DFT results

| compound | symmetry | system | theory | remark | result |
|---|---|---|---|---|---|
| diffusion of the interstitial H in bulk rock-salt TiN | - | - | DFT-r2SCAN | not checked against measurements | migration activation energy 0.44 eV |
| orthorhombic RhSi | Pnma | interstitial Nb diffusion, lattice parameters b < a < c | DFT-r2SCAN | not checked against measurements | energy barrier for migration parallel to [010] 1.17 eV; migration barrier in all three dimensions 1.57 eV; dissolution energy of Nb at the rate-limiting saddle point (reference: bulk niobium) 4.92 eV; energy cost of the true interstitial over the most stable form, where it replaces a host atom on its site 0.52 eV; interstitial migration energy Em along a path that never takes a substitutional site 0.65 eV |
| Hf | P63/mmc | Fe migration by the vacancy mechanism, on Hf's site, paired with a vacancy of Hf | PBEsol on r2SCAN geometries | not checked against measurements | barrier to migration parallel to the (001) plane 0.69 eV; upper bound on the migration barrier for three-dimensional diffusion 0.69 eV; highest saddle-point energy for solute jumps, relative to the most stable solute–vacancy pair 0.71 eV; solute–vacancy binding energy (positive = attractive) 0.04 eV |
| tetragonal HfSiO4 | I4_1/amd | Va(O)-mediated C(O) diffusion, path: the lowest for long-range travel along one line, charge -2 | DFT-r2SCAN | not checked against measurements | migration barrier Em 3.79 eV |
| cubic PtAl2 | Fm-3m | Ag diffusing by the vacancy mechanism, substitutional on the Al site, paired with V_Al | PBEsol on r2SCAN geometries | not checked against measurements; activation energies built on it missed their lab check | migration barrier in all three dimensions 0.90 eV; highest saddle-point energy for solute jumps, relative to the most stable solute–vacancy pair 0.59 eV |
| cubic Mo3Si | Pm-3n | interstitial Re diffusion | optB86b-vdW on r2SCAN geometries | not checked against measurements | migration barrier in all three dimensions 1.56 eV; dissolution energy of Re at the rate-limiting saddle point (reference: bulk rhenium) 8.51 eV; energy cost of the true interstitial over the most stable form, where it replaces a host atom on its site 0.45 eV; interstitial migration energy Em along a path that never takes a substitutional site 1.11 eV |
| diffusion of the pair of substitutional Cl and a vacancy on Al sites along the (211) twin boundary in θ-CuAl2 | - | - | DFT-PBEsol | not checked against measurements; a lower path may exist | migration activation energy Ea,m parallel to [01-1] 1.13 eV; migration energy barrier for the in-plane direction perpendicular to [01-1] 1.13 eV; migration barrier along the easiest direction, referenced to bulk -0.03 eV; migration barrier in the easiest direction minus the bulk's, plus the segregation energy -0.58 eV |
| OsAl | Pm-3m | Na migration by the vacancy mechanism, on Al's site, paired with a vacancy of Al | RPBE on r2SCAN geometries | not checked against measurements; a lower, disordered structure isn't counted; activation energies built on it missed their lab check | migration barrier in all three dimensions 3.29 eV; highest saddle-point energy for solute jumps, relative to the most stable solute–vacancy pair 3.29 eV |
| bixbyite Sc2O3 | - | interstitial He diffusion, path: the lowest for long-range travel, charge 0 | DFT-r2SCAN | not checked against measurements | migration barrier Em 1.11 eV; volume of migration, defined as +∂Em/∂p 2.2 Å³; rate of change of the diffusion barrier with equibiaxial tensile strain in the (001) plane, lowest value over orientations -46 meV/%; rate of change of the diffusion barrier with equibiaxial tensile strain in the (001) plane, highest value over orientations 5 meV/%; minimum strain derivative of the migration barrier over orientations, uniaxial stress along [110] (tensile strain positive) -44 meV/%; maximum strain derivative of the migration barrier over orientations, uniaxial stress along [110] (tensile strain positive) 12 meV/% |
| diffusion of the Si self-interstitial along the coincidence interface of B20 CoSi(001) with TiN(001) | - | matched at 4:9 surface cells, rotated by 0°, TiN strained by -2.4% and -2.4% | RPBE | the same calculation in r2SCAN missed its lab check; an idealized interface; not relaxed in its magnetic state; the interface was relaxed in a higher electronic state | migration activation energy Ea,m parallel to [100] 1.92 eV; migration activation energy Ea,m parallel to [010] 1.59 eV |
| trigonal V2N | P-31m | interstitial Zn diffusion | DFT-r2SCAN | not checked against measurements | barrier to migration parallel to the (001) plane 1.43 eV; migration barrier in all three dimensions 2.60 eV; dissolution energy of Zn at the rate-limiting saddle point (reference: bulk zinc) 6.65 eV |
| cubic Cu2O | Pn-3m | interstitial Ni diffusion, path: the lowest for long-range travel, charge 0 | DFT-r2SCAN | not checked against measurements | migration barrier Em 0.53 eV |
| Ti2AlN | P63/mmc | Ge migration by the vacancy mechanism, on Al's site, paired with a vacancy of Al | optB86b-vdW on r2SCAN geometries | not checked against measurements; activation energies built on it missed their lab check | barrier to migration parallel to the (001) plane 0.76 eV; highest saddle-point energy for solute jumps, relative to the most stable solute–vacancy pair 0.58 eV |
| diffusion of the pair of substitutional Ta and a vacancy on Si sites in bulk tetragonal MoSi2 | - | - | RPBE | the same calculation in r2SCAN missed its lab check | migration activation energy 1.15 eV |
| cubic ZrC | Fm-3m | In diffusing by the vacancy mechanism, substitutional on the Zr site, paired with V_Zr | optB86b-vdW on r2SCAN geometries | not checked against measurements; a lower path may be missing; activation energies built on it missed their lab check | migration barrier in all three dimensions 5.28 eV; highest saddle-point energy for solute jumps, relative to the most stable solute–vacancy pair 4.81 eV |
| orthorhombic IrSi | Pnma | Os diffusing by the vacancy mechanism, Ir sublattice, paired with V_Ir, lattice parameters b < a < c | optB86b-vdW on r2SCAN geometries | not checked against measurements; an upper bound; activation energies built on it missed their lab check | energy barrier for migration parallel to [010] 2.82 eV; upper bound on the migration barrier for three-dimensional diffusion 2.88 eV; highest saddle-point energy for solute jumps, relative to the most stable solute–vacancy pair 2.82 eV |
| diffusion of the pair of substitutional P and a vacancy on Si sites in bulk C54 TiSi2 | - | - | RPBE | the same calculation in r2SCAN missed its lab check | migration activation energy 0.60 eV |
| tetragonal Ru2Al3 | I4/mmm | Si diffusing by the vacancy mechanism, initial configuration Si on Ru site plus V(Ru), ground-state pair has Si shifted to the Al site | DFT-r2SCAN | not checked against measurements; an upper bound; activation energies built on it missed their lab check | barrier to migration parallel to the (001) plane 3.21 eV; highest saddle-point energy for solute jumps, relative to the most stable solute–vacancy pair 2.94 eV |
| orthorhombic ZrSi2 | Cmcm | Mn diffusing by the vacancy mechanism, on Zr's site, paired with a Zr vacancy, axes c < a < b | PBEsol on r2SCAN geometries | not checked against measurements; activation energies built on it missed their lab check | energy barrier for migration parallel to [100] 3.99 eV; upper limit of the migration energy within the (010) plane 4.24 eV; upper bound on the migration barrier for three-dimensional diffusion 5.47 eV; highest saddle-point energy for solute jumps, relative to the most stable solute–vacancy pair 2.48 eV |
| cubic diamond (C) | - | interstitial Ru diffusion, path: the lowest for long-range travel, charge 0 | DFT-PBEsol | a change of spin could lower the barrier | migration barrier Em 4.13 eV |
| diffusion of the pair of substitutional Mg and a vacancy on Al sites in bulk Al3Sc | - | - | DFT-r2SCAN | this method missed its lab check | migration activation energy 1.09 eV |
| cubic TaC | Fm-3m | Os diffusing by the vacancy mechanism, substitutional on the Ta site, paired with V_Ta | RPBE on r2SCAN geometries | not checked against measurements; activation energies built on it missed their lab check | migration barrier in all three dimensions 4.51 eV; highest saddle-point energy for solute jumps, relative to the most stable solute–vacancy pair 3.01 eV |
| orthorhombic Mo2C | Pbcn | Bi diffusing by the vacancy mechanism, on the Mo site, paired with a V_Mo, axes a < c < b | DFT-r2SCAN | not checked against measurements; activation energies built on it missed their lab check | energy barrier for migration parallel to [001] 4.79 eV; upper bound on the migration barrier for three-dimensional diffusion 4.97 eV; highest saddle-point energy for solute jumps, relative to the most stable solute–vacancy pair 4.40 eV |
| RhAl | Pm-3m | Ga migration by the vacancy mechanism, on Al's site, paired with a vacancy of Al | PBEsol on r2SCAN geometries | not checked against measurements; activation energies built on it missed their lab check | migration barrier in all three dimensions 2.14 eV; highest saddle-point energy for solute jumps, relative to the most stable solute–vacancy pair 1.79 eV |